A (001) slab of ErVO₄ (erbium vanadate) (#88) was studied in r²SCAN, where its specific surface energy equals 0.9 J/m2.

a Ru₂Ir(010) slab (#63) was studied in r²SCAN, where its specific surface energy equals 2.9 J/m2.

Within r²SCAN+rVV10, the (0001) surface of Co3GaSnS2 (R-3m) (no spin) is found to have a specific surface energy of 1.0 J/m2.

Within r²SCAN+rVV10, a (101̄4) slab of MgSnN₂ (magnesium tin nitride) (#166) is found to have a specific surface energy of 1.4 J/m2.

Within r²SCAN, a CaZn₇Sn₈As₁₆(213) slab (#82) is found to have a specific surface energy of 0.7 J/m2.

a Li₂Ag₄In₃(310) slab (#12) was studied in r²SCAN, where its specific surface energy equals 0.6 J/m2.

The (100) surface of Ti2SnO6 (Pnnm) was studied in r²SCAN, where its specific surface energy equals 1.0 J/m2.

Within r²SCAN, the (221) surface of Nb6AlSn (Pm-3) is found to have a specific surface energy of 2.1 J/m2.

a BaGd₂ZnO₅(210) slab (#62) was studied in r²SCAN, where its specific surface energy equals 1.1 J/m2.

a Ge₃Si₁₃(010) slab (#1) was studied in r²SCAN, where its specific surface energy equals 1.5 J/m2.

a Bi₁₆O₂₅(101) slab (#121) was studied in r²SCAN, where its specific surface energy equals 0.3 J/m2.

A (101̄1) slab of K₃V₅O₁₄ (potassium pentavanadate) (#157) was studied in r²SCAN (remark: may be polar), where its specific surface energy equals 0.6 J/m2.

Within r²SCAN+rVV10, the (131) surface of GeI2Cl (C2/m) is found to have a specific surface energy of 0.1 J/m2.

Within r²SCAN, a half-Heusler ZrCoSb(100) slab (#216) (spin-unpolarized) is found to have a specific surface energy of 2.0 J/m2.

The (110) surface of Ag2ZnGeTeS3 (Cm) was studied in r²SCAN+rVV10, where its specific surface energy equals 0.5 J/m2.

Within r²SCAN, a Ta₅Ge₃B(112̄0) slab (#193) is found to have a specific surface energy of 2.0 J/m2.

Within r²SCAN, a TiCo₂Al₅(116) slab (#139) is found to have a specific surface energy of 1.9 J/m2.

a LaGa₂(112̄2) slab (#191) was studied in r²SCAN, where its specific surface energy equals 1.1 J/m2.

a Fe₈Ga(112̄6) slab (#148) was studied in r²SCAN, where its specific surface energy equals 2.5 J/m2.

The (011) surface of Bi7RhBr8 (P21/c) was studied in r²SCAN+rVV10, where its specific surface energy equals 0.2 J/m2.

Within r²SCAN, a MgPtZn(130) slab (#63) is found to have a specific surface energy of 1.0 J/m2.

Within r²SCAN, a Zr₉C₄O₂(101̄4) slab (#165) is found to have a specific surface energy of 1.8 J/m2.

A (112̄3) slab of LiPbI₃ (lithium lead triiodide) (#148) was studied in r²SCAN+rVV10, where its specific surface energy equals 0.2 J/m2.

a Ta₄MoFe(100) slab (#65) was studied in r²SCAN, where its specific surface energy equals 2.9 J/m2.

a RbBS₂(112̄0) slab (#167) was studied in r²SCAN, where its specific surface energy equals 0.2 J/m2.

Within r²SCAN, a xenotime-type lutetium orthoarsenate(310) slab is found to have a specific surface energy of 0.9 J/m2.

a MgCdSn₂P₄(100) slab (#82) was studied in r²SCAN, where its specific surface energy equals 0.8 J/m2.

Within r²SCAN, a La₃RhO₆(101̄1) slab (#148) (remark: may be polar) is found to have a specific surface energy of 1.1 J/m2.

a Ca₂AuSi₃(110) slab (#69) was studied in r²SCAN, where its specific surface energy equals 1.1 J/m2.

Within r²SCAN, a Cu₂BeGeS₄(112) slab (#121) (remark: may be polar) is found to have a specific surface energy of 0.6 J/m2.

a ScHfSi₂(001) slab (#38) was studied in r²SCAN, where its specific surface energy equals 1.7 J/m2.

Within r²SCAN, the (213) surface of Li2MgAl5 (I4/mmm) is found to have a specific surface energy of 0.9 J/m2.